First-principles data

According to PBEsol, ZnCd3SSe3 [Cm] (+1% biaxial strain in the (001) plane) has an atomic volume of 26 Å³ per atom.